{"formula": "O-vacancy defect near the interface between Al₂O₃ and Al₀.₂₅Ga₀.₇₅N(0001)", "case": "4.8 Å into the amorphous Al2O3 from interface 1, the Ga face, (0001), of Al0.25Ga0.75N against Al2O3, total charge 0, reaction: the O vacancy + H2 → 2 H on its cations", "xc": "r2SCAN+rVV10", "remark": "one path at one site in one model; not checked against measurements", "ΔE‡ (forward) [eV]": 0.72}
{"formula": "additional iridium atom in the amorphous CaMgSi₂O₆ matrix", "case": "charge state -1, averaged over the lowest-energy site in each cell", "xc": "r2SCAN meta-GGA", "remark": "this method missed its lab check; a learned potential made the glass", "distance between Ir and the closest atom [Å]": 2.01}
{"formula": "h-boron nitride", "case": "pair made of carbon replacing boron and carbon replacing nitrogen, at the measured lattice, charge -1, spin 1/2, about C2v symmetry, nucleus: C with 1 C at 1.40 Å and 2 N at 1.41 to 1.42 Å, part of the defect and with the most spin", "xc": "HSE06 hybrid DFT", "¹³C Fermi contact term a [MHz]": 63.7, "anisotropic ¹³C HFC A_aniso (A∥ = A_iso + 2A_aniso) [MHz]": 52.0, "spin density integrated over the atom's Voronoi cell [electrons]": 0.429, "spin-up minus spin-down s occupation in the atom's PAW sphere [electrons]": 0.018, "l = 1 component of the spin population in the atom's PAW sphere [electrons]": 0.272}
{"formula": "hydroxylated (0001) surface of α-Al₂O₃ with a bridging OH density of 15.3 nm⁻²", "case": "C atom (in CH3AlClO3; bonded to 3 H and O) of the adsorbed product of the step O-AlMeCl* + O3 → O-AlCl(OOOMe)* (earlier: AlMe2Cl monomer binds at O-H and loses Me as CH4), surface coverage 0.73 nm⁻²", "xc": "PBEsol ΔSCF on r2SCAN+rVV10 geometries", "remark": "not checked against measurements; the product may have lower forms", "C 1s core-level shift (CLS) referenced to C coordinated by 3 H and Al in the free AlMe2Cl molecule [eV]": 0.45}
{"formula": "platinum dialuminide (PtAl₂)", "sg": "Fm3̄m, no. 225", "case": "manganese replacing aluminum, rich limits from the elemental reference phases or the onset of spontaneous vacancy formation, neglecting secondary compound phases", "xc": "r2SCAN meta-GGA", "remark": "not checked against measurements", "defect formation energy of dissolved Mn, Pt-rich chemical potentials, bulk Mn reference [eV]": -0.58, "defect formation energy of dissolved Mn, Al-rich chemical potentials, bulk Mn reference [eV]": 0.87}
{"formula": "gas-phase dissociative ionization e⁻ + InMe(NHtBu) → In(NHtBu)⁺ + CH3 + 2 e⁻", "xc": "CCSD(T)//ωB97X-D3(BJ)", "remark": "not checked against measurements", "0 K thermochemical threshold energy [eV]": 7.98}
{"formula": "m-hafnium(IV) oxide", "case": "pair made of nitrogen replacing oxygen and sulfur replacing oxygen, charge 0, spin 1/2, on the O site with 4 Hf at a mean 2.20 Å and the O site with 3 Hf at a mean 2.08 Å, about C1 symmetry, nucleus: N with 4 Hf at 2.14 to 2.33 Å, part of the defect and with the most spin", "xc": "PBEsol on HSE06 geometries", "remark": "this charge is never the stable one", "¹⁴N isotropic hyperfine coupling constant [MHz]": 26.6, "dipolar hyperfine coupling T of ¹⁴N (A∥ = A_iso + 2T) [MHz]": 18.3, "¹⁴N nuclear quadrupole coupling constant [MHz]": 3.19, "spin density integrated over the atom's Voronoi cell [electrons]": 0.385}
{"formula": "amorphous 1:4:1 indium-gallium-zinc oxide", "case": "Ga atom (bonded to 5 O; 2.85 Å from the defect) at interstitial H (charge -1; as H on metal; nearest metals Ga at 1.6 Å, Zn at 1.8 Å, Ga at 2.8 Å, Ga at 2.9 Å and In at 3.1 Å)", "xc": "HSE06 on r2SCAN geometries", "remark": "such values missed their lab check; a learned potential made the glass; usually not the lowest form at this charge; includes a lasting rearrangement of the glass", "C_Q (e²qQ/h) of ⁷¹Ga [MHz]": 25.0}
{"formula": "beryllium-doped GaSb (F-43m) with a dopant concentration of 5.5×10²⁰ atoms/cm³ (3.12% of the gallium replaced)", "case": "regular array of uncharged dopant atoms, r2SCAN+rVV10-optimized cell of the undoped host, spin-orbit effects omitted", "xc": "TASK on r2SCAN geometries", "remark": "not checked against measurements", "free holes per dopant": 1}
{"formula": "ordered Hf₀.₅Zr₀.₅O₂", "sg": "Pc, no. 7", "case": "pair made of lanthanum replacing hafnium and tantalum replacing hafnium, atomically ordered alloy, global-minimum geometry for each charge state q", "xc": "r2SCAN meta-GGA", "remark": "not checked against measurements", "V_rel (q = 0) [Å^3]": 11.1, "dE_f/dε for biaxial strain in the (001) plane, tension positive, q = 0 [meV/%]": -207, "slope of defect formation energy vs. axial tensile strain, uniaxial stress in the [100] direction, q = 0 [meV/%]": -62}
{"formula": "bare Re(0001) substrate", "case": "ordered monolayer of the carboxylic acid C11H5F17O2 (R-COOH → RCOO* + ½ H2, R = 1H,1H,2H,2H-perfluorodecyl), areal density 2.54 nm⁻², 1-molecule supercell", "xc": "rev-vdW-DF2", "remark": "this kind of calculation missed its lab check", "coating thickness t (highest atom of the surface before coating to highest atom of the monolayer, H ignored) [Å]": 11.8}
{"formula": "AlN with 2.08% of anion sites occupied by P, in the layered hexagonal form held flat", "case": "supercell of Al₄₈PN₄₇, σ_ij = 0 for all components", "xc": "r2SCAN+rVV10", "remark": "not checked against measurements", "energy above the wurtzite phase [meV per formula unit]": 243.7}
{"formula": "dissociation of adsorbed SiCl₄ into adsorbed SiCl₃ and Cl on the O-covered, Si-terminated Mo₃Si(110) surface (8.9 O nm⁻²)", "case": "slab cell with a surface area of 1.35 nm²", "xc": "harmonic transition-state theory on rev-vdW-DF2", "remark": "this method missed its lab check on clean surfaces' barriers; the layer has a lower arrangement that the search missed; the layer rearranges into a higher form than its reference, and a lower one may exist", "log10(k_f/s⁻¹) at 200 °C": -1.1, "log10(k_f/s⁻¹) at 300 °C": 1.2, "log10(k_f/s⁻¹) at 400 °C": 2.9, "log10 of the reactive sticking coefficient at 300 °C, neglecting site blocking by the layer": -10.8}
{"formula": "bare CoSi2(111), ending in a Si-Co-Si trilayer", "case": "ordered monolayer of the phosphonic acid C4H11O3P (R-PO(OH)2 → RPO3H* + ½ H2, R = butyl), areal density 3.28 nm⁻², 2-molecule supercell", "xc": "r2SCAN+rVV10 on rev-vdW-DF2 geometries", "remark": "not checked against measurements; a proton has passed between the heads, so the equation gives their average form; includes a rearrangement of the surface", "energy of reaction per attached molecule starting from the unfunctionalised substrate and the gas (negative if downhill) [eV]": -2.61}
{"formula": "AlSb (F-43m) with Ge on 6.25% of the Sb sites (1.1×10²¹ cm⁻³)", "case": "periodic array of neutral dopants, at the undoped r2SCAN+rVV10 lattice, no spin-orbit coupling", "xc": "HSE06 on r2SCAN geometries", "remark": "not checked against measurements", "valence band maximum relative to the Fermi level [eV]": 0.273, "depth of E_F below the CB edge [eV]": 1.940}
{"formula": "a-In-Ga-O (cation ratio In:Ga = 2:1)", "case": "Ga atom (bonded to 5 O; to 4 O without the defect; 2.40 Å from the defect) at interstitial H (charge +1; as a hydroxyl; nearest metals Ga at 2.4 Å, In at 2.6 Å, Ga at 2.8 Å, Ga at 2.9 Å and In at 3.0 Å)", "xc": "r2SCAN meta-GGA", "remark": "such values missed their lab check; a learned potential made the glass; the sign means little, as η is near 1", "C_Q (e²qQ/h) of ⁷¹Ga [MHz]": -23.1, "EFG asymmetry parameter η": 0.94}